When a substitutional Tc impurity at the Ge site (TcGe) in tetragonal germanium dioxide (charge 0, spin 3/2, about D2h symmetry, nucleus: O with 2 Ge at 1.86 to 1.89 Å and 1 Tc at 1.97 Å, 1.97 Å from the atom with the most spin, mean of 4 alike) is calculated with r2SCAN on HSE06 geometries (remark: in a test radical the isotropic part was over 25% off the all-electron value), the isotropic part of the ¹⁷O hyperfine tensor is -2.97 MHz and the anisotropic part b of the ¹⁷O hyperfine interaction (A∥ = a_iso + 2b) is -3.65 MHz.

When an O atom (bonded to 1 In, 1 Ga and 2 Zn at 1.87 to 2.52 Å) in amorphous phase of In-Ga-Zn-O with 1:1:4 cation stoichiometry (sample 6, generated by quenching, no defect introduced) is calculated with HSE06 on r2SCAN geometries (remark: such values missed their lab check; a learned potential made the glass), the NQCC C_Q for ¹⁷O is 1.49 MHz.

We ran HSE06 on r2SCAN geometries on an In atom (bonded to 6 O; 2.59 Å from the defect) at interstitial H (charge -1; as a hydroxyl; nearest metals In at 2.5 Å, In at 2.6 Å, Zn at 2.6 Å, Zn at 2.7 Å and Zn at 2.7 Å) in amorphous In-Ga-Zn oxide (In:Ga:Zn = 3:1:2) (remark: such values missed their lab check, which had only other elements; a learned potential made the glass; metals trap two of the electrons, and in HSE06 such forms are almost never as stable as charge +1; includes a lasting rearrangement of the glass) and found that its ¹¹⁵In quadrupolar coupling constant C_Q is -208 MHz.

When scission of the Si-O bond of Si(CH2Cl)(CH3)2-OSiH3 by water in aqueous medium, with Si(CH2Cl)(CH3)2-OSiH3 a cluster model of a silylated oxide or low-k film (model with 3 extra explicit waters, reacting associatively in pure water) is calculated with LC-ωPBE-D3(BJ)/SMD//B3LYP-D4 (remark: this method missed its lab check), the ΔG‡(25 °C, largest rise from reactants or any earlier minimum) is 137.0 kJ/mol and the log10 of the per-bond transition state theory rate in s⁻¹ at 25 °C in pure H2O is -11.2.